Simulation summary

Substitutional Pb on the Zn site in ZnInGaO4 (R3m) (using elemental reference phases for the atomic chemical potentials) was studied in HSE06 (remark: not checked against measurements), where its defect formation enthalpy with the Fermi energy at midgap equals 1.53 eV, its ground-state defect charge for E_F − E_V = E_g/2 equals 2 e, its defect formation energy at the valence band maximum (q = +2) equals -1.50 eV, its defect formation energy at the valence band maximum (q = +1) equals 0.53 eV and its defect formation energy at the valence band maximum (q = 0) equals 2.75 eV.

Y on Zr's site in HfZrO4 (Cmmm) (with the pure elements as reservoirs) was studied in HSE06 (remark: a lower state may be missing; a hybrid suits this metal reservoir poorly; not checked against measurements), where its defect formation enthalpy with the Fermi energy at midgap equals 0.72 eV, its ground-state defect charge for E_F − E_V = E_g/2 equals -1 e, its defect formation energy at the valence band maximum (q = +1) equals 2.73 eV and its defect formation energy at the valence band maximum (q = -1) equals 3.38 eV.

Substitutional H on the O site in tetragonal GeO2 (using elemental reference phases for the atomic chemical potentials) was studied in r2SCAN with HSE06 band edges (remark: not checked against measurements), where its defect formation enthalpy with the Fermi energy at midgap equals 3.37 eV and its ground-state defect charge for E_F − E_V = E_g/2 equals 1 e.

Within r2SCAN with HSE06 band edges, substitutional Cu on the Al site in YAl3N4 (Cm) (ordered compound, not a random alloy, Wyckoff site 2a, 4 × N at d_avg = 1.96 Å, Δμ_i = 0 for every element i (relative to the pure element)) (remark: not checked against measurements) is found to have a defect formation enthalpy with the Fermi energy at midgap of 4.67 eV and a ground-state defect charge for E_F − E_V = E_g/2 of -1 e.

Within HSE06, substitutional Al on the Ga site in GaSb (using elemental reference phases for the atomic chemical potentials) (remark: an unsure finite-size correction; not checked against measurements) is found to have a defect formation enthalpy with the Fermi energy at midgap of -0.05 eV, a ground-state defect charge for E_F − E_V = E_g/2 of 0.00 e and a defect formation energy at the valence band maximum (q = 0) of -0.05 eV.

Substitutional Br on the O site in low quartz (SiO2) (using elemental reference phases for the atomic chemical potentials) was studied in rev-vdW-DF2 with HSE06 band edges (remark: not converged with the cell's size; not checked against measurements), where its defect formation enthalpy with the Fermi energy at midgap equals 5.06 eV and its ground-state defect charge for E_F − E_V = E_g/2 equals 1 e.

Substitutional As on the N site in c-BN (using elemental reference phases for the atomic chemical potentials) was studied in HSE06 (remark: not checked against measurements), where its defect formation enthalpy with the Fermi energy at midgap equals 9.68 eV, its ground-state defect charge for E_F − E_V = E_g/2 equals 0.00 e, its defect formation energy at the valence band maximum (q = +2) equals 8.85 eV, its defect formation energy at the valence band maximum (q = +1) equals 8.91 eV and its defect formation energy at the valence band maximum (q = 0) equals 9.68 eV.

An interstitial Ru atom in anatase TiO2 (using elemental reference phases for the atomic chemical potentials) was studied in HSE06 (remark: a lower state may be missing; the guest may have taken a host atom's site; a hybrid suits this metal reservoir poorly; not checked against measurements), where its defect formation enthalpy with the Fermi energy at midgap equals -1.50 eV, its ground-state defect charge for E_F − E_V = E_g/2 equals 4 e, its defect formation energy at the valence band maximum (q = +5) equals -10.54 eV and its defect formation energy at the valence band maximum (q = +4) equals -8.87 eV.

Substitutional F on the O site in ZrO2 (Pca21) (4a site coordinated by 3 Zr and 1 O, average neighbour distance 2.23 Å, with elemental reservoirs) was studied in rev-vdW-DF2 with HSE06 band edges (remark: not checked against measurements), where its defect formation enthalpy with the Fermi energy at midgap equals -0.81 eV and its ground-state defect charge for E_F − E_V = E_g/2 equals 1 e.

Within rev-vdW-DF2 with HSE06 band edges, substitutional Ru on the Ti site in tetragonal perovskite BaTiO3 (using elemental reference phases for the atomic chemical potentials) (remark: the perfect host is probably unstable at 0 K; not checked against measurements) is found to have a defect formation enthalpy with the Fermi energy at midgap of 6.54 eV and a ground-state defect charge for E_F − E_V = E_g/2 of 1 e.

Substitutional N on the S site in 2H-MoS2 (using elemental reference phases for the atomic chemical potentials) was studied in HSE06 (remark: not checked against measurements), where its defect formation enthalpy with the Fermi energy at midgap equals 1.79 eV, its ground-state defect charge for E_F − E_V = E_g/2 equals -1 e, its defect formation energy at the valence band maximum (q = 0) equals 2.17 eV and its defect formation energy at the valence band maximum (q = -1) equals 2.52 eV.

Pd on C's site in C (Fd-3m) (with the pure elements as reservoirs) was studied in r2SCAN with HSE06 band edges (remark: not converged with the cell's size; not checked against measurements), where its defect formation enthalpy with the Fermi energy at midgap equals 12.15 eV and its ground-state defect charge for E_F − E_V = E_g/2 equals 0.00 e.

Within r2SCAN with HSE06 band edges, Bi on Si's site in Si2ON2 (Cmc21) (with the pure elements as reservoirs) (remark: not converged with the cell's size; not checked against measurements) is found to have a defect formation enthalpy with the Fermi energy at midgap of 7.44 eV and a ground-state defect charge for E_F − E_V = E_g/2 of -1 e.

Within HSE06, an interstitial Cl atom in rutile SnO2 (P42/mnm) (using elemental reference phases for the atomic chemical potentials) (remark: a lower state may be missing; not checked against measurements) is found to have a defect formation enthalpy with the Fermi energy at midgap of 5.07 eV, a ground-state defect charge for E_F − E_V = E_g/2 of 1 e, a defect formation energy at the valence band maximum (q = +3) of 1.89 eV, a defect formation energy at the valence band maximum (q = +1) of 3.64 eV and a defect formation energy at the valence band maximum (q = -1) of 8.63 eV.

Within r2SCAN with HSE06 band edges, Na on Ta's site in B-Ta2O5 (C2/c) (with the pure elements as reservoirs) (remark: not checked against measurements) is found to have a defect formation enthalpy with the Fermi energy at midgap of 8.93 eV and a ground-state defect charge for E_F − E_V = E_g/2 of -4 e.

Substitutional Zr on the Si site in ordered Ge0.25Si0.75 (P-4m2) (ordered alloy, Wyckoff position 2g with 2 Si and 2 Ge neighbors at an average distance of 2.38 Å, chemical potentials of the pure elements) was studied in r2SCAN with HSE06 band edges (remark: not checked against measurements), where its defect formation enthalpy with the Fermi energy at midgap equals 1.89 eV and its ground-state defect charge for E_F − E_V = E_g/2 equals 0.00 e.

An interstitial Fe atom in ZnSe (using elemental reference phases for the atomic chemical potentials) was studied in r2SCAN with HSE06 band edges (remark: a lower state may be missing; not checked against measurements), where its defect formation enthalpy with the Fermi energy at midgap equals 2.25 eV and its ground-state defect charge for E_F − E_V = E_g/2 equals 1 e.

An interstitial Cu atom in rhombohedral Bi2Te3 (using elemental reference phases for the atomic chemical potentials) was studied in HSE06 (remark: a lower state may be missing; not checked against measurements), where its defect formation enthalpy with the Fermi energy at midgap equals 0.19 eV, its ground-state defect charge for E_F − E_V = E_g/2 equals 1 e and its defect formation energy at the valence band maximum (q = +1) equals -0.23 eV.

Within HSE06, substitutional W on the Ga site in ordered Ga0.125Al0.875N (Cm) (chemically ordered alloy, elemental reservoirs (Δμ_i = 0 for all species)) (remark: a hybrid suits this metal reservoir poorly; not checked against measurements) is found to have a defect formation enthalpy with the Fermi energy at midgap of 3.33 eV, a ground-state defect charge for E_F − E_V = E_g/2 of 1 e, a defect formation energy at the valence band maximum (q = +3) of -3.08 eV, a defect formation energy at the valence band maximum (q = +2) of -1.48 eV, a defect formation energy at the valence band maximum (q = +1) of 0.72 eV and a defect formation energy at the valence band maximum (q = 0) of 4.71 eV.

Co on Si's site in diamond cubic Si (Fd-3m) (with the pure elements as reservoirs) was studied in r2SCAN with HSE06 band edges (remark: not checked against measurements), where its defect formation enthalpy with the Fermi energy at midgap equals 1.97 eV and its ground-state defect charge for E_F − E_V = E_g/2 equals 0.00 e.

Substitutional Pd on the Si site in zinc-blende Ge0.5Si0.5 (using elemental reference phases for the atomic chemical potentials) was studied in HSE06 (remark: a hybrid suits this metal reservoir poorly; not checked against measurements), where its defect formation enthalpy with the Fermi energy at midgap equals 1.10 eV, its ground-state defect charge for E_F − E_V = E_g/2 equals 0.00 e, its defect formation energy at the valence band maximum (q = 0) equals 1.10 eV and its defect formation energy at the valence band maximum (q = -1) equals 1.86 eV.

Within HSE06, substitutional Gd on the Hf site in ferroelectric orthorhombic HfO2 (using elemental reference phases for the atomic chemical potentials) (remark: a hybrid suits this metal reservoir poorly; the guest's 4f shell is frozen; not checked against measurements) is found to have a defect formation enthalpy with the Fermi energy at midgap of 1.03 eV, a ground-state defect charge for E_F − E_V = E_g/2 of -1 e, a defect formation energy at the valence band maximum (q = +1) of 2.70 eV and a defect formation energy at the valence band maximum (q = -1) of 4.07 eV.

Substitutional Pb on the C site in 4H-SiC (Wyckoff 2b, 4 × Si at ⟨d⟩ = 1.88 Å, all Δμ = 0 relative to the elements) was studied in HSE06 (remark: not checked against measurements), where its defect formation enthalpy with the Fermi energy at midgap equals 9.57 eV, its ground-state defect charge for E_F − E_V = E_g/2 equals 0.00 e, its defect formation energy at the valence band maximum (q = +3) equals 7.63 eV, its defect formation energy at the valence band maximum (q = +2) equals 7.89 eV, its defect formation energy at the valence band maximum (q = +1) equals 8.50 eV and its defect formation energy at the valence band maximum (q = 0) equals 9.57 eV.

Within HSE06, substitutional Al on the Cd site in zinc-blende CdS (F-43m) (using elemental reference phases for the atomic chemical potentials) (remark: not checked against measurements) is found to have a defect formation enthalpy with the Fermi energy at midgap of -1.58 eV, a ground-state defect charge for E_F − E_V = E_g/2 of 1 e and a defect formation energy at the valence band maximum (q = +1) of -2.63 eV.